Simulation summary

1. cubic CHf$_{2}$Rh$_{6}$ (Fm-3m): r²SCAN density of states within about 0.4 eV of the Fermi level 0.520 states/eV per atom
2. Ta4WRu3 (I4/mmm), neutral W vacancy, 32-atom cell: r²SCAN density of states within about 0.4 eV of the Fermi level 0.736 states/eV per atom
3. Ru (ruthenium), neutral native Ru interstitial, 36-site supercell: r²SCAN density of states within about 0.4 eV of the Fermi level 0.817 states/eV per atom
4. Ba8Rh3Ag (R-3m), neutral Rh vacancy, 24-atom cell: GGA-PBEsol density of states within about 0.4 eV of the Fermi level 0.670 states/eV per atom
5. orthorhombic AgAs$_{2}$LiRa (F222): r²SCAN density of states within about 0.4 eV of the Fermi level 0.167 states/eV per atom, shear modulus (Hill average) 33.42 GPa, Young's modulus (Hill average) 82.32 GPa, Poisson's ratio (Hill average) 0.232, longitudinal speed of sound in a polycrystal 3.732 km/s, transverse speed of sound in a polycrystal 2.206 km/s
6. monoclinic Fe$_{5}$Ga$_{2}$Mn$_{5}$ (C2/m), Mo incorporated on the Fe sublattice (next to 3 Fe, 3 Ga and 6 Mn), 6.67% Mo-doped: r²SCAN (remark: doubtful) density of states within about 0.4 eV of the Fermi level 0.844 states/eV per atom, spin polarisation near the Fermi level -13.62 %, net spin moment of the cell 77.19 μB, largest spin moment on one atom 3.149 μB
7. trigonal Ba$_{3}$In$_{4}$Sr$_{2}$ (P-3m1): r²SCAN+SOC density of states within about 0.4 eV of the Fermi level 0.719 states/eV per atom
8. trigonal CN$_{3}$Nb$_{4}$Ta$_{4}$ (P3m1), neutral N vacancy (site 2 of 3), 48-site supercell: BEEF-vdW density of states within about 0.4 eV of the Fermi level 0.498 states/eV per atom